Relaxed structures from a DFT study of a neutral N atom on Si's site in H-covered 4H-SiC(11-20)

They can include metastable forms and reference structures, such as a clean host or a free molecule. Learned potentials proposed many of the starting structures, and made any amorphous part.

A slab (C64H32NSi63, net moment 1 μB), relaxed in r2SCAN+rVV10 with the first 32 atoms held:
160
Lattice="10.6518 0 0 0 10.0684 0 0 0 25" pbc="T T F"
H 2.848 2.021 6
H 8.174 2.021 6
H 1.073 4.538 6
H 6.399 4.538 6
H 4.253 7.055 6
H 9.579 7.055 6
H 0.702 9.572 6
H 6.028 9.572 6
H 0.509 2.25 6.335
H 5.835 2.25 6.335
H 4.06 4.767 6.335
H 9.386 4.767 6.335
H 1.266 7.284 6.335
H 6.592 7.284 6.335
H 3.041 9.801 6.335
H 8.367 9.801 6.335
Si 0 0 7.217
Si 5.326 0 7.217
C 0 1.89 7.217
C 5.326 1.89 7.217
Si 3.551 2.517 7.217
Si 8.877 2.517 7.217
C 3.551 4.407 7.217
C 8.877 4.407 7.217
Si 1.775 5.034 7.217
Si 7.101 5.034 7.217
C 1.775 6.924 7.217
C 7.101 6.924 7.217
Si 3.551 7.551 7.217
Si 8.877 7.551 7.217
C 3.551 9.441 7.217
C 8.877 9.441 7.217
Si 2.653 0.005 8.737
Si 7.978 0.003 8.737
C 2.662 1.897 8.742
C 7.987 1.895 8.74
Si 0.892 2.522 8.738
Si 6.217 2.52 8.737
C 0.896 4.402 8.748
C 6.218 4.401 8.745
Si 9.777 5.038 8.739
C 4.438 6.928 8.742
C 9.766 6.928 8.74
Si 0.883 7.556 8.738
Si 6.208 7.554 8.738
C 0.883 9.437 8.742
C 6.209 9.434 8.741
Si 4.447 5.038 8.754
Si 10.645 0.001 10.274
C 0 1.895 10.272
C 5.322 1.891 10.268
Si 3.551 2.521 10.279
Si 8.878 2.518 10.274
C 3.553 4.406 10.315
C 8.889 4.404 10.278
Si 1.78 5.037 10.287
Si 7.11 5.035 10.275
C 1.773 6.927 10.272
C 7.101 6.926 10.271
Si 3.547 7.55 10.278
Si 8.873 7.552 10.274
C 3.544 9.438 10.27
C 8.871 9.438 10.27
Si 5.318 10.067 10.272
Si 2.655 0.006 11.804
C 2.657 1.902 11.806
C 7.982 1.891 11.803
Si 0.885 2.52 11.811
Si 6.208 2.509 11.803
C 0.913 4.406 11.836
C 6.213 4.397 11.798
Si 9.76 5.038 11.826
C 4.438 6.927 11.811
C 9.762 6.928 11.81
Si 0.887 7.548 11.809
Si 6.209 7.55 11.807
C 0.882 9.438 11.807
C 6.209 9.433 11.802
Si 7.982 10.066 11.806
Si 4.459 5.041 11.863
Si 10.642 0 13.339
C 5.321 1.867 13.331
C 10.636 1.895 13.338
Si 8.859 2.519 13.34
Si 7.028 5.041 13.347
C 1.779 6.928 13.343
C 7.091 6.927 13.343
Si 8.867 7.549 13.342
Si 3.553 7.559 13.347
C 3.537 9.45 13.329
C 8.868 9.438 13.342
Si 5.319 10.053 13.339
Si 3.555 2.484 13.35
C 8.826 4.405 13.356
Si 1.818 5.042 13.382
C 3.657 4.378 13.5
N 4.437 4.692 14.829
Si 7.98 0.007 14.876
C 2.645 1.872 14.865
C 7.974 1.903 14.873
Si 0.877 2.514 14.868
Si 6.184 2.486 14.869
C 0.869 4.402 14.856
C 5.997 4.38 14.854
Si 9.744 5.039 14.864
C 9.759 6.929 14.873
C 4.434 7.107 14.872
Si 0.883 7.556 14.87
Si 6.197 7.559 14.873
C 0.875 9.439 14.874
C 6.219 9.45 14.875
Si 2.652 10.058 14.874
C 3.665 4.39 16.145
Si 1.833 5.054 16.316
Si 10.637 0.005 16.41
C 5.319 1.868 16.411
C 10.635 1.897 16.407
Si 3.563 2.501 16.366
Si 8.863 2.524 16.403
C 8.826 4.405 16.378
Si 7.033 5.044 16.379
C 1.782 6.934 16.396
C 7.092 6.924 16.407
Si 3.545 7.576 16.393
Si 8.862 7.556 16.403
C 8.868 9.44 16.414
C 3.537 9.458 16.426
Si 5.314 10.057 16.409
C 0.909 4.405 17.828
Si 4.451 5.051 17.754
Si 2.652 0.039 17.937
Si 7.975 0.012 17.938
C 2.647 1.918 17.897
C 7.96 1.886 17.915
Si 0.9 2.549 17.906
Si 6.207 2.517 17.927
C 6.171 4.377 17.892
Si 9.785 5.051 17.878
C 4.451 6.909 17.887
C 9.784 6.92 17.903
Si 0.886 7.559 17.921
Si 6.197 7.554 17.927
C 0.911 9.428 17.911
C 6.232 9.414 17.914
H 3.152 2.289 18.794
H 8.468 2.26 18.812
H 3.594 4.507 18.84
H 1.378 4.767 18.752
H 6.651 4.76 18.8
H 3.93 7.203 18.805
H 9.274 7.267 18.81
H 0.389 9.762 18.818
H 5.714 9.759 18.819
H 9.168 4.548 19.14
H 0.214 2.119 19.162
H 5.517 2.059 19.17
H 1.571 7.088 19.162
H 6.881 7.075 19.168
H 8.665 9.62 19.179
H 3.338 9.66 19.185

A slab (C64H32NSi63, net moment 1 μB), relaxed in r2SCAN+rVV10 with the first 32 atoms held:
160
Lattice="10.6518 0 0 0 10.0684 0 0 0 25" pbc="T T F"
H 2.848 2.021 6
H 8.174 2.021 6
H 1.073 4.538 6
H 6.399 4.538 6
H 4.253 7.055 6
H 9.579 7.055 6
H 0.702 9.572 6
H 6.028 9.572 6
H 0.509 2.25 6.335
H 5.835 2.25 6.335
H 4.06 4.767 6.335
H 9.386 4.767 6.335
H 1.266 7.284 6.335
H 6.592 7.284 6.335
H 3.041 9.801 6.335
H 8.367 9.801 6.335
Si 0 0 7.217
Si 5.326 0 7.217
C 0 1.89 7.217
C 5.326 1.89 7.217
Si 3.551 2.517 7.217
Si 8.877 2.517 7.217
C 3.551 4.407 7.217
C 8.877 4.407 7.217
Si 1.775 5.034 7.217
Si 7.101 5.034 7.217
C 1.775 6.924 7.217
C 7.101 6.924 7.217
Si 3.551 7.551 7.217
Si 8.877 7.551 7.217
C 3.551 9.441 7.217
C 8.877 9.441 7.217
Si 2.651 0.006 8.739
Si 7.979 0.003 8.738
C 2.661 1.896 8.747
C 7.988 1.895 8.743
Si 0.892 2.521 8.743
Si 6.217 2.52 8.738
C 6.22 4.4 8.74
Si 4.448 5.038 8.742
Si 9.779 5.037 8.739
C 4.439 6.929 8.738
C 9.766 6.927 8.74
Si 0.882 7.554 8.739
Si 6.209 7.555 8.735
C 0.882 9.436 8.745
C 6.208 9.435 8.742
C 0.896 4.402 8.751
Si 5.316 0.001 10.272
Si 10.647 0.001 10.281
C 0.004 1.895 10.283
C 5.32 1.891 10.269
Si 3.549 2.519 10.288
Si 8.88 2.516 10.279
C 3.554 4.402 10.284
C 8.896 4.403 10.279
Si 1.784 5.034 10.292
Si 7.116 5.033 10.267
C 1.774 6.927 10.276
C 7.104 6.925 10.265
Si 3.544 7.557 10.267
Si 8.876 7.55 10.274
C 3.539 9.446 10.277
C 8.872 9.437 10.274
Si 2.66 0 11.828
C 2.669 1.919 11.847
C 7.977 1.888 11.806
Si 0.885 2.515 11.832
Si 6.204 2.509 11.805
C 6.219 4.396 11.784
Si 4.461 5.043 11.806
Si 9.778 5.031 11.828
C 4.441 6.927 11.784
C 9.765 6.925 11.811
Si 0.886 7.547 11.815
Si 6.212 7.553 11.796
C 0.882 9.438 11.817
C 6.203 9.436 11.804
Si 7.978 10.065 11.808
C 0.926 4.402 11.853
C 5.305 1.873 13.338
Si 8.846 2.507 13.35
C 8.853 4.392 13.347
Si 7.078 5.038 13.314
C 7.103 6.921 13.321
Si 3.549 7.502 13.324
Si 8.869 7.546 13.343
C 8.854 9.435 13.349
Si 5.305 10.048 13.342
C 10.626 1.881 13.355
Si 3.562 2.542 13.407
Si 1.813 5.04 13.42
C 1.765 6.921 13.357
C 3.542 9.398 13.355
Si 10.632 10.058 13.352
C 3.687 4.492 13.462
N 4.571 5.116 14.613
C 6.011 4.487 14.795
C 4.461 6.696 14.798
C 2.64 1.869 14.903
C 7.914 1.906 14.876
Si 0.86 2.491 14.898
Si 6.118 2.537 14.879
C 0.862 4.377 14.907
Si 9.731 5.017 14.886
C 9.739 6.91 14.882
Si 0.865 7.526 14.894
Si 6.199 7.497 14.855
C 0.861 9.414 14.885
C 6.169 9.393 14.872
Si 2.642 10.03 14.886
Si 7.937 10.057 14.879
C 5.268 1.856 16.419
C 10.594 1.858 16.418
Si 8.821 2.502 16.409
C 8.772 4.383 16.382
Si 6.981 5.032 16.383
C 1.738 6.861 16.425
C 7.06 6.909 16.411
Si 3.532 7.401 16.384
Si 8.83 7.533 16.411
C 3.531 9.329 16.389
C 8.829 9.417 16.413
Si 5.279 10.024 16.408
Si 10.603 10.037 16.414
Si 3.496 2.475 16.47
Si 1.708 4.976 16.478
C 3.378 4.281 16.707
C 2.576 1.773 17.949
C 7.923 1.861 17.921
Si 6.17 2.496 17.935
C 6.137 4.355 17.906
Si 9.644 5.01 17.941
C 4.428 6.87 17.93
C 9.726 6.881 17.918
Si 0.834 7.499 17.938
Si 6.167 7.53 17.939
C 0.861 9.354 17.906
C 6.198 9.392 17.916
Si 2.617 9.971 17.929
Si 7.941 10.059 17.942
Si 0.825 2.455 17.963
C 0.726 4.321 17.957
Si 4.397 5.004 18.047
H 3.088 2.135 18.849
H 8.431 2.232 18.819
H 6.702 4.702 18.782
H 3.894 7.294 18.788
H 9.229 7.268 18.815
H 0.372 9.712 18.821
H 5.681 9.745 18.819
H 1.223 4.682 18.868
H 0.124 1.959 19.185
H 5.481 2.031 19.176
H 8.909 4.579 19.165
H 1.517 7.036 19.183
H 6.876 7.06 19.167
H 3.301 9.489 19.164
H 8.634 9.594 19.179
H 3.854 4.629 19.394

A slab (C64H32NSi63, net moment 1 μB), relaxed in r2SCAN+rVV10 with the first 32 atoms held:
160
Lattice="10.6518 0 0 0 10.0684 0 0 0 25" pbc="T T F"
H 2.848 2.021 6
H 8.174 2.021 6
H 1.073 4.538 6
H 6.399 4.538 6
H 4.253 7.055 6
H 9.579 7.055 6
H 0.702 9.572 6
H 6.028 9.572 6
H 0.509 2.25 6.335
H 5.835 2.25 6.335
H 4.06 4.767 6.335
H 9.386 4.767 6.335
H 1.266 7.284 6.335
H 6.592 7.284 6.335
H 3.041 9.801 6.335
H 8.367 9.801 6.335
Si 0 0 7.217
Si 5.326 0 7.217
C 0 1.89 7.217
C 5.326 1.89 7.217
Si 3.551 2.517 7.217
Si 8.877 2.517 7.217
C 3.551 4.407 7.217
C 8.877 4.407 7.217
Si 1.775 5.034 7.217
Si 7.101 5.034 7.217
C 1.775 6.924 7.217
C 7.101 6.924 7.217
Si 3.551 7.551 7.217
Si 8.877 7.551 7.217
C 3.551 9.441 7.217
C 8.877 9.441 7.217
Si 2.655 0.004 8.738
Si 7.981 0.004 8.739
C 2.667 1.895 8.743
C 7.988 1.893 8.742
Si 0.894 2.521 8.737
C 0.891 4.401 8.741
C 6.216 4.401 8.744
Si 4.447 5.039 8.736
Si 9.773 5.037 8.737
C 4.44 6.929 8.74
C 9.764 6.928 8.741
Si 0.882 7.555 8.737
Si 6.208 7.558 8.739
C 0.885 9.436 8.741
C 6.209 9.439 8.747
Si 6.22 2.519 8.754
Si 5.324 0 10.286
Si 10.65 0.001 10.275
C 0.004 1.893 10.271
C 5.33 1.892 10.317
Si 3.559 2.521 10.279
Si 8.878 2.516 10.278
C 3.552 4.407 10.27
C 8.875 4.402 10.269
Si 1.776 5.036 10.273
Si 7.104 5.038 10.274
C 1.775 6.927 10.27
C 7.098 6.933 10.277
Si 3.547 7.554 10.272
Si 8.875 7.552 10.276
C 3.55 9.439 10.271
C 8.875 9.439 10.272
Si 2.668 0.003 11.808
C 2.679 1.894 11.808
C 7.993 1.89 11.814
Si 0.897 2.516 11.805
C 0.883 4.403 11.804
C 6.207 4.404 11.8
Si 4.431 5.038 11.807
Si 9.758 5.026 11.807
C 4.435 6.931 11.807
C 9.764 6.917 11.805
Si 6.209 7.547 11.821
Si 0.886 7.552 11.806
C 0.893 9.437 11.806
C 6.21 9.453 11.827
Si 7.992 10.065 11.814
Si 6.231 2.532 11.863
C 0.017 1.887 13.327
Si 8.889 2.498 13.35
C 3.524 4.417 13.335
C 8.872 4.386 13.343
Si 1.757 5.043 13.34
Si 7.085 4.962 13.348
C 1.776 6.937 13.343
Si 8.873 7.525 13.343
Si 3.554 7.562 13.341
C 8.88 9.406 13.333
C 3.566 9.46 13.347
Si 10.649 10.062 13.34
Si 5.349 0.041 13.382
Si 3.527 2.54 13.355
C 7.091 6.876 13.355
C 5.346 2.004 13.505
N 5.913 2.627 14.831
Si 2.651 0.012 14.872
C 8.172 1.817 14.878
C 2.635 1.903 14.868
Si 0.871 2.514 14.878
C 6.124 4.208 14.858
C 0.876 4.404 14.877
Si 4.403 5.026 14.871
Si 9.755 5.024 14.877
C 4.442 6.922 14.873
C 9.765 6.914 14.878
Si 6.215 7.537 14.867
Si 0.882 7.554 14.878
C 0.883 9.438 14.877
C 6.244 9.425 14.86
Si 8.02 10.064 14.876
C 5.35 2.004 16.143
Si 5.341 0.047 16.325
C 0.023 1.884 16.438
Si 3.542 2.549 16.365
Si 8.901 2.504 16.404
C 3.525 4.419 16.412
C 8.871 4.385 16.413
Si 1.762 5.047 16.411
Si 7.088 4.959 16.384
C 1.777 6.935 16.414
C 7.093 6.872 16.383
Si 8.869 7.529 16.409
Si 3.548 7.568 16.403
C 8.882 9.407 16.427
C 3.568 9.46 16.394
Si 10.648 10.064 16.419
Si 6.219 2.519 17.756
Si 2.682 0.019 17.928
Si 7.977 0.013 17.924
C 2.693 1.892 17.903
C 7.96 1.883 17.893
Si 0.928 2.523 17.939
C 0.858 4.385 17.916
C 6.17 4.367 17.896
Si 9.759 5.034 17.94
Si 4.433 5.051 17.929
C 4.454 6.925 17.91
C 9.781 6.906 17.922
Si 0.882 7.558 17.939
Si 6.2 7.567 17.89
C 0.933 9.421 17.917
C 6.225 9.446 17.852
H 5.383 1.922 18.832
H 3.198 2.265 18.8
H 8.4 2.283 18.814
H 1.366 4.749 18.819
H 6.706 4.673 18.803
H 3.956 7.298 18.812
H 9.27 7.281 18.817
H 0.426 9.776 18.825
H 5.702 9.761 18.763
H 6.9 7.146 19.141
H 0.271 2.046 19.193
H 3.752 4.594 19.175
H 9.069 4.568 19.179
H 1.571 7.08 19.176
H 3.373 9.622 19.166
H 8.632 9.623 19.185

A slab (C64H32NSi63, net moment 1 μB), relaxed in r2SCAN+rVV10 with the first 32 atoms held:
160
Lattice="10.6518 0 0 0 10.0684 0 0 0 25" pbc="T T F"
H 2.848 2.021 6
H 8.174 2.021 6
H 1.073 4.538 6
H 6.399 4.538 6
H 4.253 7.055 6
H 9.579 7.055 6
H 0.702 9.572 6
H 6.028 9.572 6
H 0.509 2.25 6.335
H 5.835 2.25 6.335
H 4.06 4.767 6.335
H 9.386 4.767 6.335
H 1.266 7.284 6.335
H 6.592 7.284 6.335
H 3.041 9.801 6.335
H 8.367 9.801 6.335
Si 0 0 7.217
Si 5.326 0 7.217
C 0 1.89 7.217
C 5.326 1.89 7.217
Si 3.551 2.517 7.217
Si 8.877 2.517 7.217
C 3.551 4.407 7.217
C 8.877 4.407 7.217
Si 1.775 5.034 7.217
Si 7.101 5.034 7.217
C 1.775 6.924 7.217
C 7.101 6.924 7.217
Si 3.551 7.551 7.217
Si 8.877 7.551 7.217
C 3.551 9.441 7.217
C 8.877 9.441 7.217
Si 2.654 0.002 8.742
Si 7.979 0.004 8.739
C 2.666 1.893 8.748
C 7.991 1.894 8.738
Si 0.897 2.52 8.738
Si 6.219 2.52 8.743
C 0.893 4.401 8.742
C 6.217 4.402 8.74
Si 4.446 5.037 8.739
Si 9.776 5.04 8.734
C 4.437 6.928 8.743
C 9.764 6.93 8.741
Si 0.882 7.554 8.739
Si 6.207 7.558 8.739
C 0.883 9.435 8.744
C 6.207 9.439 8.749
Si 5.316 -0.001 10.289
Si 10.649 -0.001 10.279
C 0.016 1.892 10.277
C 5.325 1.891 10.287
Si 3.555 2.515 10.289
Si 8.89 2.521 10.265
C 3.552 4.401 10.274
C 8.882 4.409 10.265
Si 1.779 5.032 10.277
Si 7.106 5.042 10.266
C 1.77 6.924 10.275
C 7.097 6.936 10.276
Si 3.544 7.549 10.28
Si 8.872 7.556 10.276
C 3.543 9.435 10.281
C 8.871 9.441 10.274
Si 7.979 0.004 11.807
C 2.701 1.884 11.848
C 7.993 1.896 11.781
Si 0.898 2.509 11.825
Si 6.233 2.532 11.808
C 0.889 4.398 11.81
C 6.214 4.408 11.787
Si 4.436 5.027 11.812
Si 9.768 5.037 11.802
C 4.431 6.921 11.814
C 9.757 6.932 11.813
Si 0.884 7.548 11.816
Si 6.202 7.554 11.819
C 0.881 9.435 11.818
C 6.199 9.453 11.835
Si 2.665 10.059 11.829
C 10.624 1.88 13.346
Si 8.85 2.526 13.315
C 3.538 4.387 13.347
C 8.875 4.403 13.324
Si 7.101 5.009 13.32
Si 5.339 0.028 13.404
Si 3.585 2.515 13.411
Si 1.766 5.022 13.352
C 1.771 6.918 13.352
C 7.082 6.909 13.354
Si 3.554 7.53 13.362
Si 8.856 7.548 13.352
C 3.557 9.438 13.367
C 8.841 9.447 13.358
Si 10.628 10.056 13.352
C 5.462 1.987 13.466
N 6.334 2.607 14.628
C 7.779 1.983 14.795
C 6.233 4.182 14.802
Si 7.897 0.023 14.878
C 2.639 1.867 14.905
Si 0.856 2.494 14.88
C 0.866 4.381 14.878
Si 4.437 4.935 14.889
Si 9.745 5.015 14.876
C 4.436 6.854 14.893
C 9.744 6.908 14.877
Si 0.868 7.529 14.887
Si 6.184 7.519 14.89
C 0.861 9.415 14.881
C 6.165 9.414 14.922
Si 2.641 10.042 14.902
C 10.543 1.859 16.37
Si 8.761 2.507 16.382
C 3.521 4.352 16.431
C 8.846 4.373 16.407
Si 7.068 4.926 16.386
Si 1.75 4.997 16.421
C 7.063 6.838 16.391
C 1.746 6.883 16.424
Si 3.518 7.497 16.43
Si 8.823 7.524 16.395
C 3.504 9.373 16.436
C 8.816 9.422 16.396
Si 10.589 10.038 16.401
Si 3.498 2.473 16.47
Si 5.27 10.021 16.482
C 5.161 1.762 16.692
C 2.508 1.843 17.936
C 7.922 1.845 17.913
Si 0.767 2.486 17.922
C 0.804 4.35 17.909
C 6.16 4.337 17.911
Si 9.718 5.025 17.936
C 4.426 6.861 17.937
C 9.729 6.897 17.909
Si 0.833 7.525 17.933
Si 6.19 7.467 17.939
C 6.226 9.324 17.944
C 0.847 9.384 17.907
Si 2.591 10.042 17.947
Si 7.946 10.043 17.944
Si 6.176 2.479 18.029
Si 4.416 4.991 17.952
H 3.004 2.216 18.841
H 8.476 2.215 18.784
H 1.321 4.666 18.825
H 6.694 4.722 18.789
H 3.931 7.241 18.838
H 9.225 7.269 18.808
H 0.331 9.727 18.813
H 5.716 9.654 18.861
H 0.04 2.035 19.146
H 3.732 4.515 19.19
H 9.027 4.562 19.173
H 6.886 6.968 19.162
H 1.512 7.061 19.18
H 3.273 9.586 19.193
H 8.666 9.594 19.171
H 5.628 2.11 19.377

A slab (C64H32NSi63, net moment 1 μB), relaxed in r2SCAN+rVV10 with the first 32 atoms held:
160
Lattice="10.6518 0 0 0 10.0684 0 0 0 25" pbc="T T F"
H 2.848 2.021 6
H 8.174 2.021 6
H 1.073 4.538 6
H 6.399 4.538 6
H 4.253 7.055 6
H 9.579 7.055 6
H 0.702 9.572 6
H 6.028 9.572 6
H 0.509 2.25 6.335
H 5.835 2.25 6.335
H 4.06 4.767 6.335
H 9.386 4.767 6.335
H 1.266 7.284 6.335
H 6.592 7.284 6.335
H 3.041 9.801 6.335
H 8.367 9.801 6.335
Si 0 0 7.217
Si 5.326 0 7.217
C 0 1.89 7.217
C 5.326 1.89 7.217
Si 3.551 2.517 7.217
Si 8.877 2.517 7.217
C 3.551 4.407 7.217
C 8.877 4.407 7.217
Si 1.775 5.034 7.217
Si 7.101 5.034 7.217
C 1.775 6.924 7.217
C 7.101 6.924 7.217
Si 3.551 7.551 7.217
Si 8.877 7.551 7.217
C 3.551 9.441 7.217
C 8.877 9.441 7.217
Si 2.65 0.002 8.734
Si 7.978 0.004 8.736
C 2.657 1.893 8.736
C 7.987 1.897 8.74
Si 0.89 2.524 8.74
Si 6.218 2.52 8.736
C 6.225 4.401 8.747
Si 4.45 5.039 8.737
Si 9.773 5.039 8.746
C 4.439 6.927 8.739
C 9.764 6.927 8.739
Si 0.882 7.551 8.739
Si 6.208 7.554 8.736
C 0.881 9.434 8.74
C 6.209 9.435 8.74
C 0.892 4.404 8.78
Si 10.642 0.006 10.268
C 5.319 1.891 10.264
C 10.647 1.903 10.268
Si 3.547 2.511 10.268
Si 8.877 2.521 10.276
C 3.551 4.398 10.261
C 8.904 4.407 10.298
Si 1.797 5.042 10.331
Si 7.099 5.038 10.291
C 1.775 6.926 10.272
C 7.1 6.927 10.27
Si 8.875 7.549 10.273
Si 3.544 7.552 10.271
C 3.544 9.434 10.263
C 8.87 9.439 10.267
Si 5.316 10.067 10.269
Si 7.978 -0.001 11.8
C 2.658 1.869 11.793
C 7.974 1.895 11.799
Si 0.892 2.486 11.815
Si 6.197 2.519 11.801
C 6.163 4.404 11.818
Si 4.364 5.042 11.812
Si 9.808 5.042 11.85
C 4.428 6.927 11.803
C 9.768 6.928 11.804
Si 6.204 7.549 11.802
Si 0.89 7.558 11.808
C 0.875 9.449 11.789
C 6.205 9.437 11.802
Si 2.655 10.054 11.8
C 0.992 4.38 11.976
Si 5.318 0.006 13.334
C 5.308 1.902 13.332
C 10.635 1.87 13.328
Si 3.518 2.487 13.331
Si 8.866 2.511 13.33
C 3.329 4.381 13.325
C 8.858 4.399 13.324
N 1.77 4.691 13.315
Si 7.081 5.037 13.327
C 7.098 6.926 13.333
C 1.774 7.1 13.331
Si 3.536 7.559 13.333
Si 8.874 7.552 13.331
C 3.556 9.449 13.336
C 8.866 9.436 13.334
Si 10.643 10.055 13.332
C 0.996 4.386 14.652
Si 0.894 2.488 14.838
C 6.163 4.406 14.835
Si 4.366 5.044 14.843
Si 9.808 5.046 14.796
Si 7.978 0.001 14.868
C 2.659 1.871 14.872
C 7.973 1.895 14.862
Si 6.197 2.52 14.862
C 4.429 6.929 14.862
C 9.768 6.931 14.858
Si 0.889 7.563 14.853
Si 6.204 7.551 14.863
C 6.204 9.439 14.868
C 0.875 9.452 14.877
Si 2.656 10.057 14.87
C 8.898 4.406 16.343
Si 1.804 5.048 16.28
Si 5.315 0.002 16.403
Si 10.639 0.009 16.4
C 5.317 1.891 16.403
C 10.643 1.9 16.386
Si 3.55 2.518 16.396
Si 8.878 2.527 16.381
C 3.551 4.399 16.394
Si 7.102 5.042 16.36
C 1.78 6.928 16.384
C 7.103 6.927 16.395
Si 3.543 7.559 16.395
Si 8.872 7.556 16.389
C 3.547 9.437 16.411
C 8.872 9.44 16.403
C 0.863 4.393 17.773
Si 2.651 0.016 17.93
Si 7.982 0.019 17.925
C 2.639 1.89 17.904
C 7.974 1.894 17.896
Si 0.893 2.541 17.89
Si 6.222 2.53 17.915
C 6.202 4.391 17.874
Si 9.778 5.05 17.872
Si 4.45 5.05 17.909
C 4.455 6.92 17.901
C 9.782 6.918 17.893
Si 0.883 7.552 17.909
Si 6.208 7.558 17.919
C 0.907 9.419 17.901
C 6.238 9.422 17.904
H 1.428 4.787 18.632
H 3.138 2.265 18.804
H 8.481 2.265 18.795
H 6.716 4.745 18.778
H 3.948 7.284 18.802
H 9.275 7.273 18.798
H 0.394 9.754 18.812
H 5.724 9.763 18.812
H 0.197 2.121 19.144
H 9.12 4.554 19.115
H 5.535 2.074 19.161
H 3.778 4.572 19.153
H 1.569 7.081 19.151
H 6.898 7.086 19.158
H 3.337 9.627 19.174
H 8.67 9.63 19.168

A slab (C64H32NSi63, net moment 1 μB), relaxed in r2SCAN+rVV10 with the first 32 atoms held:
160
Lattice="10.6518 0 0 0 10.0684 0 0 0 25" pbc="T T F"
H 2.848 2.021 6
H 8.174 2.021 6
H 1.073 4.538 6
H 6.399 4.538 6
H 4.253 7.055 6
H 9.579 7.055 6
H 0.702 9.572 6
H 6.028 9.572 6
H 0.509 2.25 6.335
H 5.835 2.25 6.335
H 4.06 4.767 6.335
H 9.386 4.767 6.335
H 1.266 7.284 6.335
H 6.592 7.284 6.335
H 3.041 9.801 6.335
H 8.367 9.801 6.335
Si 0 0 7.217
Si 5.326 0 7.217
C 0 1.89 7.217
C 5.326 1.89 7.217
Si 3.551 2.517 7.217
Si 8.877 2.517 7.217
C 3.551 4.407 7.217
C 8.877 4.407 7.217
Si 1.775 5.034 7.217
Si 7.101 5.034 7.217
C 1.775 6.924 7.217
C 7.101 6.924 7.217
Si 3.551 7.551 7.217
Si 8.877 7.551 7.217
C 3.551 9.441 7.217
C 8.877 9.441 7.217
Si 2.648 0.004 8.735
Si 7.98 0.004 8.741
C 2.655 1.892 8.737
C 7.992 1.896 8.748
Si 0.888 2.521 8.746
Si 6.219 2.518 8.741
C 6.232 4.4 8.749
Si 4.457 5.036 8.731
Si 9.775 5.036 8.748
C 4.442 6.926 8.736
C 9.763 6.928 8.743
Si 0.878 7.558 8.73
Si 6.211 7.554 8.738
C 0.877 9.441 8.747
C 6.209 9.435 8.743
C 0.89 4.399 8.751
C 3.557 4.397 10.248
C 1.778 6.926 10.247
Si 10.646 0.001 10.292
C 0.007 1.918 10.305
C 5.314 1.887 10.267
Si 3.542 2.511 10.27
Si 8.876 2.517 10.294
C 8.915 4.403 10.309
Si 1.799 5.044 10.269
Si 7.116 5.032 10.293
C 7.101 6.925 10.274
Si 8.872 7.549 10.279
Si 3.546 7.555 10.263
C 3.538 9.437 10.267
C 8.869 9.439 10.278
Si 5.312 10.066 10.273
C 2.643 1.872 11.801
C 7.961 1.882 11.814
Si 6.183 2.507 11.812
C 6.188 4.392 11.81
Si 4.415 5.038 11.78
C 4.439 6.921 11.785
C 9.752 6.922 11.818
Si 0.885 7.501 11.787
Si 6.205 7.546 11.807
C 0.879 9.397 11.818
C 6.19 9.434 11.812
Si 2.642 10.047 11.807
Si 7.967 10.059 11.815
Si 0.9 2.541 11.865
C 1.024 4.492 11.922
Si 9.801 5.041 11.877
N 1.912 5.118 13.069
C 5.253 1.904 13.34
Si 3.456 2.535 13.343
C 3.35 4.486 13.264
Si 7.063 5.014 13.349
C 1.799 6.696 13.263
C 7.074 6.908 13.347
Si 3.537 7.495 13.321
C 3.507 9.39 13.338
C 8.847 9.415 13.35
Si 10.63 10.027 13.348
Si 5.276 10.054 13.343
C 10.624 1.862 13.356
Si 8.846 2.492 13.355
C 8.844 4.378 13.36
Si 8.852 7.529 13.355
C 2.609 1.856 14.878
C 7.935 1.867 14.88
Si 0.833 2.478 14.91
Si 6.154 2.494 14.881
C 6.117 4.381 14.855
Si 4.317 5.027 14.865
Si 9.708 4.984 14.913
C 4.394 6.908 14.879
C 9.721 6.874 14.884
Si 0.868 7.402 14.858
Si 6.172 7.524 14.881
C 0.865 9.335 14.856
C 6.167 9.415 14.875
Si 2.619 10.021 14.876
Si 7.946 10.041 14.883
C 0.741 4.297 15.065
C 10.59 1.808 16.433
C 5.27 1.856 16.418
Si 3.499 2.482 16.415
Si 8.826 2.475 16.425
C 3.486 4.362 16.419
C 8.785 4.357 16.44
Si 7.021 4.997 16.415
C 1.741 6.86 16.425
C 7.053 6.886 16.417
Si 3.497 7.52 16.416
Si 8.827 7.507 16.416
C 3.505 9.4 16.418
C 8.828 9.387 16.417
Si 5.273 10.036 16.415
Si 10.606 9.988 16.407
Si 1.714 4.973 16.459
C 2.59 1.841 17.923
C 7.912 1.84 17.93
Si 6.16 2.483 17.944
C 6.114 4.345 17.922
Si 4.376 5.01 17.944
C 4.407 6.882 17.921
C 9.732 6.872 17.926
Si 0.838 7.498 17.939
Si 6.159 7.519 17.939
C 0.873 9.357 17.915
C 6.192 9.38 17.915
Si 2.61 10.037 17.942
Si 7.938 10.038 17.944
Si 0.83 2.461 17.954
C 0.791 4.328 17.978
Si 9.695 4.998 17.962
H 3.098 2.212 18.821
H 8.424 2.21 18.827
H 6.639 4.7 18.819
H 3.898 7.257 18.817
H 9.231 7.254 18.823
H 0.349 9.711 18.812
H 5.679 9.73 18.822
H 1.268 4.649 18.914
H 0.156 1.968 19.194
H 5.466 2.01 19.18
H 3.673 4.554 19.177
H 8.993 4.559 19.204
H 1.527 7.022 19.176
H 6.851 7.05 19.177
H 3.303 9.576 19.181
H 8.626 9.57 19.182
